DFT results

Task: estimate the PET-OMAD-S (machine-learned potential) result for ordered Al0.2Sc0.4Ga0.4N (R-3m, No. 166).
Answer: bulk modulus 219 GPa

Q: What does PET-MAD-S 1.6 (machine-learned potential) give for MgCdZnTe3 (Imm2, No. 44)?
A: The bulk modulus is 40 GPa.